| Compound | Symmetry | Case | Functional | Remark | Result |
|---|---|---|---|---|---|
| CuAg2Au5 | C2/m | - | r2SCAN+SOC | - | density of electronic states g(E) within roughly 0.4 eV on either side of the Fermi level 0.288 states/eV per atom |
| LaPt3Sn | P4mm | neutral La interstitial, 30-atom cell | mBEEF | - | density of electronic states g(E) within roughly 0.4 eV on either side of the Fermi level 0.463 states/eV per atom |
| Pd3Ni3Co2 | P2/m | - | DFT-LDA | - | density of electronic states g(E) within roughly 0.4 eV on either side of the Fermi level 1.345 states/eV per atom; DOS spin polarization near E_F -51.54 %; largest single-site spin moment (m_max) 1.818 Bohr magnetons |
| SnPd6Cr | P4/mmm | neutral Pd-site vacancy (next to 8 Pd and 4 Sn), 32-atom cell | GGA-PBEsol | - | density of electronic states g(E) within roughly 0.4 eV on either side of the Fermi level 0.911 states/eV per atom; DOS spin polarization near E_F 46.91 %; total spin moment per cell 11.44 Bohr magnetons; largest single-site spin moment (m_max) 2.911 Bohr magnetons |
| Sn5Te6 | C2/m | - | DFT-LDA | - | density of electronic states g(E) within roughly 0.4 eV on either side of the Fermi level 0.517 states/eV per atom |
| FeV11 | C2/m | - | r2SCAN+rVV10 | - | density of electronic states g(E) within roughly 0.4 eV on either side of the Fermi level 1.298 states/eV per atom |
| TaW3S5Se3 | Pm | neutral S vacancy (site 5 of 5), 24-atom cell | rVV10 | doubtful: the average over energy may be far from the value at the Fermi level itself, and can even change the other way | density of electronic states g(E) within roughly 0.4 eV on either side of the Fermi level 0.163 states/eV per atom |
| InZn2Mg5 | Fmmm | neutral Mg-site vacancy (4-fold site), 32-atom cell | vdW-DF | - | density of electronic states g(E) within roughly 0.4 eV on either side of the Fermi level 0.373 states/eV per atom |
| Ti2SbTe2 | R-3m | neutral Te interstitial, 35-atom cell | r2SCAN+D3(BJ) | - | density of electronic states g(E) within roughly 0.4 eV on either side of the Fermi level 0.670 states/eV per atom |
| Fe2NbBa3O9 | P-3m1 | La incorporated on the Ba sublattice (site 2 of 2), 16.7% La | GGA-PBEsol | doubtful: the cells may differ in a second way, such as a distortion that only some of them made, so their differences needn't come from the stated change | density of electronic states g(E) within roughly 0.4 eV on either side of the Fermi level 0.226 states/eV per atom; DOS spin polarization near E_F -80.88 %; total spin moment per cell 13 Bohr magnetons; largest single-site spin moment (m_max) 3.411 Bohr magnetons |
| In6Co | P4/mmm | Mg incorporated on the In sublattice (site 2 of 3), 1 in 24 | GGA-PBEsol | - | density of electronic states g(E) within roughly 0.4 eV on either side of the Fermi level 0.598 states/eV per atom |
| SnNb5Ge2 | Fmmm | - | HSE | - | density of electronic states g(E) within roughly 0.4 eV on either side of the Fermi level 0.343 states/eV per atom |
| Al9Mo3Ti4 | P4/mmm | neutral Ti-site vacancy (site 2 of 3), 32-atom cell | HSE | - | density of electronic states g(E) within roughly 0.4 eV on either side of the Fermi level 0.406 states/eV per atom |
| NiCo2Ti | P4/mmm | neutral Ni-site vacancy, 32-atom cell | GGA-PBEsol | - | density of electronic states g(E) within roughly 0.4 eV on either side of the Fermi level 1.006 states/eV per atom; DOS spin polarization near E_F -46.41 %; total spin moment per cell 12.82 Bohr magnetons; largest single-site spin moment (m_max) 0.902 Bohr magnetons |
| Sn2CuNiPd4 | Pmmm | neutral Sn-site vacancy, 32-atom cell | r2SCAN+SOC | doubtful: the average over energy may be far from the value at the Fermi level itself, and can even change the other way | density of electronic states g(E) within roughly 0.4 eV on either side of the Fermi level 0.414 states/eV per atom |
| Cd3ZnPt4La3 | Cm | - | GAM | - | density of electronic states g(E) within roughly 0.4 eV on either side of the Fermi level 0.664 states/eV per atom |
| HgGeSe | P3m1 | Cd incorporated on the Hg sublattice, 1 in 9 | rVV10 | - | density of electronic states g(E) within roughly 0.4 eV on either side of the Fermi level 0.217 states/eV per atom |
| Al2ZnW | I-4m2 | neutral Zn-on-Al antisite (site 2 of 2), 36-atom cell | GGA-PBEsol | - | density of electronic states g(E) within roughly 0.4 eV on either side of the Fermi level 0.227 states/eV per atom |
| Pd9Nb2Y | P4/mmm | - | r²SCAN | - | density of electronic states g(E) within roughly 0.4 eV on either side of the Fermi level 0.881 states/eV per atom |
| Cu4Sr2GeAs3 | P-4m2 | neutral Sr-site vacancy, 30-atom cell | N12 | - | density of electronic states g(E) within roughly 0.4 eV on either side of the Fermi level 0.365 states/eV per atom |
| PdCu4In | F-43m | neutral H interstitial, 24-atom cell | GGA-PBEsol | - | density of electronic states g(E) within roughly 0.4 eV on either side of the Fermi level 0.341 states/eV per atom |
| Nb2SSeTe2 | P3m1 | - | r2SCAN+D3(BJ) | doubtful: the cell's symmetry or starting geometry may have kept it from a lower structure | density of electronic states g(E) within roughly 0.4 eV on either side of the Fermi level 0.679 states/eV per atom |
| ZnSnBaSb2 | Cmc21 | - | DFT-LDA | - | density of electronic states g(E) within roughly 0.4 eV on either side of the Fermi level 0.179 states/eV per atom |
| Ta3Nb2TiC6 | P-1 | neutral C vacancy (next to 2 Nb, 3 Ta and 1 Ti), 24-atom cell | r2SCAN+SOC | - | density of electronic states g(E) within roughly 0.4 eV on either side of the Fermi level 0.316 states/eV per atom |